DFT results

| Crystal | Symmetry | Case | Method | Result |
|---|---|---|---|---|
| orthorhombic LuPdGa | Pnma | (101) slab | DFT (r2SCAN) | surface energy 1.27 J/m2 |
| tetragonal Tl<sub>2</sub>HgSiTe<sub>4</sub> | I-42m | neutral tellurium-site vacancy | DFT (r2SCAN) | change of the net moment by a vacancy 0.00 μB |
| monoclinic TaNi<sub>2</sub>Se<sub>3</sub> | P2<sub>1</sub>/m | - | r2SCAN+rVV10 | shear modulus 22 GPa; Young's modulus 57 GPa |
| tetragonal In<sub>2</sub>GeSe | I-42d | - | hybrid DFT (HSE06) | formation energy -0.30 eV/atom |
| monoclinic Sr<sub>2</sub>SiTe<sub>2</sub>Se<sub>2</sub> | P2<sub>1</sub>/m | - | hybrid DFT (HSE06) | calculated least direct gap 1.98 eV |
| rhombohedral Y<sub>4</sub>TeS<sub>2</sub> | R-3m | - | r2SCAN+rVV10 | formation energy -1.76 eV/atom |
| monoclinic ScV<sub>3</sub>O<sub>9</sub> | P2<sub>1</sub> | - | hybrid DFT (HSE06) | calculated least direct gap 3.09 eV |
| orthorhombic Hf<sub>2</sub>Ga<sub>3</sub>Al | Cmmm | (151) slab | DFT (r2SCAN) | surface energy 1.53 J/m2 |
| orthorhombic Sc<sub>2</sub>SiS | Cmcm | - | DFT (r2SCAN) | bulk modulus 104 GPa |
| TaIr5Al4 | P4/mmm | (103) surface | r2SCAN+rVV10 | surface energy 2.92 J/m2 |
| orthorhombic Zr<sub>2</sub>Al<sub>3</sub> | Fdd2 | - | DFT (r2SCAN) | magnetic moment 0.00 μB/atom |
| CoGeAs | Pmn21 | (110) surface | DFT (r2SCAN) | adsorption energy of whole N2 in r2SCAN -0.66 eV |
| orthorhombic Pu<sub>2</sub>B<sub>3</sub>C<sub>2</sub> | Cmmm | - | DFT (r2SCAN) | largest atomic moment 4.43 μB; magnetisation 0.00 T; size of the spin polarisation at Fermi level 0.00 %; lead of parallel spins over the best other order -126 meV per magnetic atom |
| cubic Dy<sub>4</sub>NiGa<sub>12</sub> | Im-3m | - | DFT (r2SCAN) | density 8.36 g/cm³; energy above competing phases 14 meV/atom; states at Fermi level 0.17 per eV per atom |
| D022 VPd<sub>3</sub> | I4/mmm | - | DFT (r2SCAN) | density 10.51 g/cm³; energy above competing phases -23 meV/atom; states at Fermi level 0.74 per eV per atom |
| monoclinic La<sub>8</sub>Bi<sub>3</sub>Sb<sub>3</sub> | C2 | - | DFT (r2SCAN) | volume 33.9 Å³/atom |